Simulation summary

compound  space group  system  theory  computed minimum direct energy gap [eV]
Sr3STe2  P-3m1  on the lattice of Ba3STe2  hybrid DFT (HSE06)  2.756
Ag2NaLiZn2Se4  C222  -  evGW0@PBEsol  2.597